Computed values

Crystal  Case  Theory  Remark  Result
Cu2O(100) with a bridging OH density of 5.6 nm⁻², as a model of the native oxide on Cu  reaction O-H* + Hf(OtBu)4 → O-Hf(OtBu)3* + tBuOH (Hf(OtBu)4 = tetrakis(tert-butoxo)hafnium), 1.43 nm² cell  HSE06-D3(BJ)//r2SCAN+rVV10  not checked against measurements  reaction energy (from the separated reactants to the adsorbed products) -1.95 eV; reaction energy (from the separated reactants to the separated products) -1.22 eV; reaction energy (from the separated reactants to the separated products, with the surface annealed) -1.40 eV; desorption energy of the gaseous product 0.73 eV
amorphous Al2O3 with 7.2 OH/nm²  reaction Mo(CO)6 → Mo(CO)5* + CO at a full inhibitor layer of butylamine (bound by BuNH2 + OH* → C4H10N* + H2O; 3.6 per nm²), less one molecule per cell,, 1.11 nm² cell  r2SCAN+rVV10  not checked against measurements; one patch of a glass that a learned potential made; the slab has a lower form  reaction energy (from the separated reactants to the adsorbed products) 0.40 eV